DFT results

* YCoSn (Pnma, #62): r2SCAN elongation of the crystal's equilibrium form 1.17, ECS flatness 1.07, Wulff area ratio A$_{hkl}$/A$_{total}$ for the dominant form 37 %, surface energy weighted by Wulff facet area fractions 1.193 J m-2, formation energy E$_f$ of 5 nm NPs -0.299 eV/atom, sphericity of the equilibrium crystal shape 0.93